| Formula | Case | Theory | Average B–N bond length [Å] | Smallest intermolecular B–H separation [Å] | Shortest intermolecular H···H distance [Å] | Smallest intermolecular N–B separation [Å] |
|---|---|---|---|---|---|---|
| solid C3H12BN (SMILES [BH3-][NH2+]CCC) | molecular crystal, sp. gr. P21/c, Z(primitive) = 4 | rev-vdW-DF2 | 1.598 | 2.42 | 1.80 | 3.35 |